Computed values

Within DFT (r2SCAN), a tin dopant on a gallium site (SnGa) (4-fold site) in inverse spinel MgGa2O4 (Imma) (on 1 of 16 sublattice sites) is found to have a substitution energy E_sub of 2.82 eV.